Calculated properties

Formula  Case  Functional  Remark  out-of-plane polar offset Δz(cation–anion) at cation plane 1 [angstrom]  out-of-plane polar offset Δz(cation–anion) at cation plane 2 [angstrom]  out-of-plane polar offset Δz(cation–anion) at cation plane 3 [angstrom]  out-of-plane polar offset Δz(cation–anion) at cation plane 4 [angstrom]  out-of-plane polar offset Δz(cation–anion) at cation plane 5 [angstrom]  out-of-plane polar offset Δz(cation–anion) at cation plane 6 [angstrom]
parallel-plate capacitor of wurtzite-type AlN(0001) with both Pt(111) plates grounded  8 cation planes thick, fcc Pt strained to fit the film, abrupt single-domain model, with 1 N removed and 1 O added for each outermost cation at its top interface, polarized toward the top interface, planes counted from the interface that the polarization points away from  r2SCAN+rVV10  not checked against measurements; an electrode reconstructed  0.47  0.54  0.54  0.55  0.55  0.54
a shorted capacitor of tetragonal (P4mm) KNbO3 (001) between VN(001) electrodes  16 cation planes thick, ending in NbO2 below and KO above, rock-salt VN strained to fit the film, started as one domain, polarized toward the top interface, polarity named as it started, planes counted from the interface that the polarization points away from  r2SCAN+rVV10  not checked against measurements; the film split into two opposed domains, so its polarization and field are only means  0.27  0.15  0.19  0.10  0.13  0.07
parallel-plate capacitor of wurtzite-type AlN(0001) with both Nb(111) plates grounded  8 cation planes thick, bcc Nb strained to fit the film, abrupt single-domain model, planes counted from the interface that the polarization points away from  r2SCAN+rVV10  not checked against measurements; an electrode reconstructed  0.61  0.59  0.59  0.59  0.59  0.59
parallel-plate capacitor of wurtzite-type Al₀.₆₇Sc₀.₃₃N(0001) with both Al(111) plates grounded  8 cation planes thick, ordered alloy with zigzag chains of the rarer cation, fcc Al strained to fit the film, abrupt single-domain model, polarized from bottom to top, with one N vacancy in the layer of cation plane 5 from the bottom, one per 55 Å², neutral cell, planes counted from the interface that the polarization points away from  r2SCAN+rVV10  not checked against measurements; an electrode reconstructed  0.44  0.45  0.45  0.45  0.50  0.55
TaC/Al₀.₇₅Y₀.₂₅N/TaC stack in short circuit ((0001)-oriented wurtzite film, C-terminated (111) electrodes)  8 cation layers, cation-ordered alloy with the minority species in zigzag chains, rocksalt-structured TaC strained into lattice match with the film, sharp-interface monodomain model, layers indexed from the interface at the tail of P  r2SCAN+rVV10  not checked against measurements; the electrode is strained by up to 6.2%  0.48  0.62  0.60  0.59  0.59  0.60
wurtzite ZnO(0001) sandwiched between short-circuited N-terminated WN(0001) electrodes  8-cation-layer film, WN (NiAs structure) strained to the film lattice, abrupt monodomain model, polarization pointing from the first layer to the last  r2SCAN+rVV10  not checked against measurements; an electrode reconstructed  0.51  0.61  0.63  0.63  0.63  0.63
TiN/Al₀.₆₇Sc₀.₃₃N/TiN stack in short circuit ((0001)-oriented wurtzite film, Ti-terminated (111) electrodes)  8 cation planes thick, ordered alloy with zigzag chains of the rarer cation, rock-salt TiN strained to fit the film, single domain, with In in place of all the outermost cations at its top interface, polarized away from the top interface, planes counted from the interface that the polarization points away from  r2SCAN+rVV10  not checked against measurements; the electrode is strained by up to 5.6%; an interface reacted  2.21  0.47  0.49  0.49  0.50  0.50